Crystal	Symmetry	Functional	Result
FeCo4Al5	P4/mmm	GGA-PBEsol	second-order elastic constant C13 125.0 GPa; second-order elastic constant C33 330.7 GPa; second-order elastic constant C44 151.9 GPa; maximum local spin moment 0.349 Bohr magnetons; Poisson's ratio (Voigt–Reuss–Hill average) 0.232; polycrystalline longitudinal sound velocity 7.597 km s⁻¹
cobalt palladium antimonide (CoPdSb2)	P-3m1	GGA-PBEsol	second-order elastic constant C13 96.22 GPa; second-order elastic constant C33 216.7 GPa; second-order elastic constant C44 64.69 GPa; Poisson's ratio (Voigt–Reuss–Hill average) 0.328; polycrystalline longitudinal sound velocity 4.691 km s⁻¹; transverse wave speed cT in a polycrystalline solid 2.375 km s⁻¹
CdIn4P4Se	R3m	GGA-PBEsol	second-order elastic constant C13 37.85 GPa; second-order elastic constant C33 116.8 GPa; second-order elastic constant C44 23.78 GPa; Poisson's ratio (Voigt–Reuss–Hill average) 0.307; polycrystalline longitudinal sound velocity 4.510 km s⁻¹; transverse wave speed cT in a polycrystalline solid 2.380 km s⁻¹
Br2 Cl4 Cs2 S1	I4/mmm	GGA-PBEsol	second-order elastic constant C13 8.25 GPa; second-order elastic constant C33 16.11 GPa; second-order elastic constant C44 7.69 GPa; Poisson's ratio (Voigt–Reuss–Hill average) 0.261; polycrystalline longitudinal sound velocity 2.386 km s⁻¹; transverse wave speed cT in a polycrystalline solid 1.357 km s⁻¹
NiAlS2	I-42d	GGA-PBEsol	second-order elastic constant C13 85.24 GPa; second-order elastic constant C33 133.0 GPa; second-order elastic constant C44 36.49 GPa; maximum local spin moment 0.754 Bohr magnetons; Poisson's ratio (Voigt–Reuss–Hill average) 0.377
Cs2TiBr5I	I4mm	GGA-PBEsol	second-order elastic constant C13 8.26 GPa; second-order elastic constant C33 15.79 GPa; second-order elastic constant C44 7.70 GPa; Poisson's ratio (Voigt–Reuss–Hill average) 0.271; polycrystalline longitudinal sound velocity 2.066 km s⁻¹; transverse wave speed cT in a polycrystalline solid 1.158 km s⁻¹
yttrium manganese boride (YMn2B2)	I4/mmm	GGA-PBEsol	second-order elastic constant C13 54.44 GPa; second-order elastic constant C33 163.1 GPa; second-order elastic constant C44 141.4 GPa; maximum local spin moment 0.840 Bohr magnetons; Poisson's ratio (Voigt–Reuss–Hill average) 0.200
intermetallic WRu2Ga	P4/mmm	GGA-PBEsol	second-order elastic constant C13 242.7 GPa; second-order elastic constant C33 344.3 GPa; second-order elastic constant C44 157.1 GPa; Poisson's ratio (Voigt–Reuss–Hill average) 0.318; polycrystalline longitudinal sound velocity 5.630 km s⁻¹; transverse wave speed cT in a polycrystalline solid 2.908 km s⁻¹
intermetallic MoPtNi2	I-4m2	GGA-PBEsol	second-order elastic constant C13 223.2 GPa; second-order elastic constant C33 400.4 GPa; second-order elastic constant C44 147.6 GPa; Poisson's ratio (Voigt–Reuss–Hill average) 0.326; polycrystalline longitudinal sound velocity 5.606 km s⁻¹; transverse wave speed cT in a polycrystalline solid 2.849 km s⁻¹
TaCoAl2	P4/mmm	GGA-PBEsol	second-order elastic constant C13 132.9 GPa; second-order elastic constant C33 236.8 GPa; second-order elastic constant C44 138.1 GPa; Poisson's ratio (Voigt–Reuss–Hill average) 0.264; polycrystalline longitudinal sound velocity 5.909 km s⁻¹; transverse wave speed cT in a polycrystalline solid 3.345 km s⁻¹
intermetallic Mn3Fe4	I4/mmm	GGA-PBEsol	second-order elastic constant C13 209.4 GPa; second-order elastic constant C33 294.1 GPa; second-order elastic constant C44 163.0 GPa; maximum local spin moment 2.251 Bohr magnetons; Poisson's ratio (Voigt–Reuss–Hill average) 0.314; polycrystalline longitudinal sound velocity 6.655 km s⁻¹
intermetallic Co3Cu2	R-3m	GGA-PBEsol	second-order elastic constant C13 106.9 GPa; second-order elastic constant C33 371.2 GPa; second-order elastic constant C44 76.09 GPa; maximum local spin moment 1.624 Bohr magnetons; Poisson's ratio (Voigt–Reuss–Hill average) 0.300; polycrystalline longitudinal sound velocity 5.955 km s⁻¹
intermetallic VIr2	I41/amd	GGA-PBEsol	second-order elastic constant C13 233.1 GPa; second-order elastic constant C33 520.5 GPa; second-order elastic constant C44 191.0 GPa; maximum local spin moment 0.123 Bohr magnetons; Poisson's ratio (Voigt–Reuss–Hill average) 0.276; polycrystalline longitudinal sound velocity 5.649 km s⁻¹
strontium indium nitride (SrIn2N2)	P63/mmc	GGA-PBEsol	second-order elastic constant C13 44.65 GPa; second-order elastic constant C33 222.8 GPa; second-order elastic constant C44 44.22 GPa; Poisson's ratio (Voigt–Reuss–Hill average) 0.245; polycrystalline longitudinal sound velocity 5.180 km s⁻¹; transverse wave speed cT in a polycrystalline solid 3.009 km s⁻¹
cesium silver lead fluoride (CsAgPbF6)	P312	GAM	second-order elastic constant C13 14.09 GPa; second-order elastic constant C33 18.00 GPa; second-order elastic constant C44 9.44 GPa; Poisson's ratio (Voigt–Reuss–Hill average) 0.357
barium gallium aluminum telluride (BaGaAlTe4)	P4/nbm	GGA-PBEsol	second-order elastic constant C13 14.90 GPa; second-order elastic constant C33 59.73 GPa; second-order elastic constant C44 14.32 GPa; Poisson's ratio (Voigt–Reuss–Hill average) 0.262; polycrystalline longitudinal sound velocity 2.889 km s⁻¹; transverse wave speed cT in a polycrystalline solid 1.640 km s⁻¹
intermetallic ZrCo2Ni4	I4/mmm	GGA-PBEsol	second-order elastic constant C13 133.6 GPa; second-order elastic constant C33 382.1 GPa; second-order elastic constant C44 74.23 GPa; maximum local spin moment 1.474 Bohr magnetons; Poisson's ratio (Voigt–Reuss–Hill average) 0.332; polycrystalline longitudinal sound velocity 5.920 km s⁻¹
Hg1 Pb1 S1 Se1	P3m1	GGA-PBEsol	second-order elastic constant C13 37.18 GPa; second-order elastic constant C33 75.20 GPa; second-order elastic constant C44 12.26 GPa; Poisson's ratio (Voigt–Reuss–Hill average) 0.361
As1 Ca1 H1 Mn1	P4/nmm	GGA-PBEsol	second-order elastic constant C13 47.87 GPa; second-order elastic constant C33 81.37 GPa; second-order elastic constant C44 61.72 GPa; maximum local spin moment 1.784 Bohr magnetons; Poisson's ratio (Voigt–Reuss–Hill average) 0.220; polycrystalline longitudinal sound velocity 5.364 km s⁻¹
Li2IrBr6	P-31m	rVV10	second-order elastic constant C13 8.45 GPa; second-order elastic constant C33 29.30 GPa; second-order elastic constant C44 3.48 GPa; maximum local spin moment 0.330 Bohr magnetons; Poisson's ratio (Voigt–Reuss–Hill average) 0.329
intermetallic TiRuRhZn	P4mm	GGA-PBEsol	second-order elastic constant C13 159.7 GPa; second-order elastic constant C33 310.1 GPa; second-order elastic constant C44 84.56 GPa; Poisson's ratio (Voigt–Reuss–Hill average) 0.319; polycrystalline longitudinal sound velocity 5.884 km s⁻¹; transverse wave speed cT in a polycrystalline solid 3.033 km s⁻¹
cesium magnesium bromide (Cs2MgBr4)	I4/mmm	LDA	second-order elastic constant C13 12.87 GPa; second-order elastic constant C33 44.42 GPa; second-order elastic constant C44 3.38 GPa; Poisson's ratio (Voigt–Reuss–Hill average) 0.337; polycrystalline longitudinal sound velocity 2.789 km s⁻¹; transverse wave speed cT in a polycrystalline solid 1.382 km s⁻¹
intermetallic CoNiCuAl3	P4mm	GGA-PBEsol	second-order elastic constant C13 128.0 GPa; second-order elastic constant C33 222.1 GPa; second-order elastic constant C44 127.8 GPa; maximum local spin moment 0.395 Bohr magnetons; Poisson's ratio (Voigt–Reuss–Hill average) 0.270; polycrystalline longitudinal sound velocity 6.792 km s⁻¹
Be1 Sb2 Si1	I-42d	GGA-PBEsol	second-order elastic constant C13 41.53 GPa; second-order elastic constant C33 103.1 GPa; second-order elastic constant C44 49.93 GPa; Poisson's ratio (Voigt–Reuss–Hill average) 0.230; polycrystalline longitudinal sound velocity 4.936 km s⁻¹; transverse wave speed cT in a polycrystalline solid 2.925 km s⁻¹
intermetallic Fe6PtPdNi4	P4mm	GGA-PBEsol	second-order elastic constant C13 163.3 GPa; second-order elastic constant C33 314.3 GPa; second-order elastic constant C44 134.9 GPa; maximum local spin moment 2.752 Bohr magnetons; Poisson's ratio (Voigt–Reuss–Hill average) 0.290
manganese gallium silicide (Mn2Ga2Si)	P-3m1	GGA-PBEsol	second-order elastic constant C13 49.06 GPa; second-order elastic constant C33 296.7 GPa; second-order elastic constant C44 66.79 GPa; maximum local spin moment 1.772 Bohr magnetons; Poisson's ratio (Voigt–Reuss–Hill average) 0.296; polycrystalline longitudinal sound velocity 5.728 km s⁻¹
potassium azide (KN3)	R-3m	GGA-PBEsol	second-order elastic constant C13 17.42 GPa; second-order elastic constant C33 52.30 GPa; second-order elastic constant C44 2.27 GPa; Poisson's ratio (Voigt–Reuss–Hill average) 0.395; polycrystalline longitudinal sound velocity 3.807 km s⁻¹; transverse wave speed cT in a polycrystalline solid 1.588 km s⁻¹
SrNiO3	P63mc	GGA-PBEsol	second-order elastic constant C13 25.55 GPa; second-order elastic constant C33 214.4 GPa; second-order elastic constant C44 3.71 GPa; Poisson's ratio (Voigt–Reuss–Hill average) 0.361
intermetallic MgAgCu2	I4/mmm	GGA-PBEsol	second-order elastic constant C13 96.72 GPa; second-order elastic constant C33 136.4 GPa; second-order elastic constant C44 69.40 GPa; Poisson's ratio (Voigt–Reuss–Hill average) 0.328; polycrystalline longitudinal sound velocity 4.632 km s⁻¹; transverse wave speed cT in a polycrystalline solid 2.341 km s⁻¹
intermetallic Sc2Fe3Al	P63/mmc	GGA-PBEsol	second-order elastic constant C13 86.44 GPa; second-order elastic constant C33 225.8 GPa; second-order elastic constant C44 39.76 GPa; maximum local spin moment 1.408 Bohr magnetons; Poisson's ratio (Voigt–Reuss–Hill average) 0.325; polycrystalline longitudinal sound velocity 6.046 km s⁻¹
potassium silver zirconium fluoride (KAgZrF6)	P312	GGA-PBEsol	second-order elastic constant C13 15.93 GPa; second-order elastic constant C33 19.20 GPa; second-order elastic constant C44 9.99 GPa; Poisson's ratio (Voigt–Reuss–Hill average) 0.345
intermetallic HfZrAg	I4mm	GGA-PBEsol	second-order elastic constant C13 104.7 GPa; second-order elastic constant C33 151.8 GPa; second-order elastic constant C44 74.15 GPa; Poisson's ratio (Voigt–Reuss–Hill average) 0.317; polycrystalline longitudinal sound velocity 4.229 km s⁻¹; transverse wave speed cT in a polycrystalline solid 2.188 km s⁻¹